At the ωB97M-V/SMD//B3LYP-D4 with 12 explicit outer waters level, the [Bi(C6H5O2)(H2O)7]2+ cation in aqueous media (dodecahedral, singlet, ligand bound by 1 phenolic O, protonated at phenolic O; ligand, in any protonation state: catecholate) shows a total charge on the outer waters from IAO population analysis of 0.54 e.